Calculated properties

Within anisotropic Eliashberg theory in r²SCAN, fcc NbH2 is found to have a superconducting transition temperature from anisotropic Eliashberg theory with the r2SCAN functional of 1.4 K.